{"formula": "Mn2Fe3Al3", "sg": "Immm", "xc": "r2SCAN", "states at the Fermi level [per eV per atom]": 0.48}
{"formula": "Ag3Sc2GeSe6", "sg": "C2/m", "xc": "r2SCAN", "states at the Fermi level [per eV per atom]": 0.21}
{"formula": "orthorhombic PdPtAuIn", "sg": "Pmmm, No. 47", "xc": "r2SCAN", "states at the Fermi level [per eV per atom]": 0.16}
{"formula": "cubic ScHfNiIr", "sg": "F-43m, No. 216", "xc": "r2SCAN", "states at the Fermi level [per eV per atom]": 0.65}
{"formula": "La2SbP", "sg": "R-3m", "xc": "r2SCAN+rVV10", "states at the Fermi level [per eV per atom]": 0.082}
{"formula": "monoclinic ZrAu₆In", "sg": "C2/m, No. 12", "xc": "r2SCAN", "states at the Fermi level [per eV per atom]": 0.23}
{"formula": "tetragonal Sc₄Co₃Au", "sg": "P4/mmm, No. 123", "xc": "r2SCAN", "states at the Fermi level [per eV per atom]": 0.40}
{"formula": "tetragonal Ag₄AuTe₅", "sg": "I4/m, No. 87", "xc": "r2SCAN+rVV10", "states at the Fermi level [per eV per atom]": 0.49}
{"formula": "orthorhombic CaYCu₁₀", "sg": "Pmmm, No. 47", "xc": "r2SCAN", "states at the Fermi level [per eV per atom]": 0.47}
{"formula": "orthorhombic CaAu₂", "sg": "Imma, No. 74", "xc": "r2SCAN", "states at the Fermi level [per eV per atom]": 0.30}
{"formula": "tetragonal NiPd₅Cu₄", "sg": "P4/mmm, No. 123", "xc": "r2SCAN", "states at the Fermi level [per eV per atom]": 0.46}
{"formula": "monoclinic LaY₂ScTe₄", "sg": "P2/m, No. 10", "xc": "r2SCAN+rVV10", "states at the Fermi level [per eV per atom]": 0.66}
{"formula": "Pt3In2Ga2", "sg": "C2/m", "xc": "r2SCAN", "states at the Fermi level [per eV per atom]": 0.30}
{"formula": "orthorhombic CrAlB₄", "sg": "Immm, No. 71", "xc": "r2SCAN", "states at the Fermi level [per eV per atom]": 0.14}
{"formula": "tetragonal Mo₁₀Si₅P", "sg": "I422, No. 97", "xc": "r2SCAN", "states at the Fermi level [per eV per atom]": 0.64}
{"formula": "rhombohedral Sc₄NiRu₂In", "sg": "R-3m, No. 166", "xc": "r2SCAN", "states at the Fermi level [per eV per atom]": 0.39}